zinc-blende indium arsenide, S dopant on an As site (SAs), defect charge of +1; DFT (PBEsol); separation between the sulfur atom and each of its 4 nearest indium atoms 2.68 Å